DFT results

We ran DFT-PBEsol on a neutral V vacancy (site 1 of 2) in TiV2MoN4 (P3m1) (32-atom cell) and found that its electronic DOS in a window of about ±0.4 eV centered on the Fermi energy is 0.477 states/eV per atom. We ran DFT-HSE06 on Au4 In3 Sb2 Sn3 (Cm) and found that its electronic DOS in a window of about ±0.4 eV centered on the Fermi energy is 0.341 states/eV per atom.